Calculated properties

formula, symmetry, functional, remark, ΔH_mix relative to MgSiO3 (C2/c) and ZnSiO3 (C2/c) [meV/atom]
MgZnSi2O6, C2/c, GGA-PBE, doubtful: it includes the strain energy of another functional's geometry, -2.114